DFT results

With rev-vdW-DF2, we obtain for solid Na3(C7H18NSi)3 (C7H18NSi has SMILES CC(C)(C)[N-][Si](C)(C)C) (P-1 molecular crystal, primitive cell of 2 formula units, disorder represented by an ordered model) a mean Na-N bond length of 2.378 Å, a mean bridged Na-Na distance of 3.568 Å, a shortest intermolecular H-H contact of 2.12 Å, a shortest intermolecular C-H contact of 2.85 Å, a shortest intermolecular C-C contact of 3.70 Å and a shortest intermolecular Na-C contact of 3.01 Å.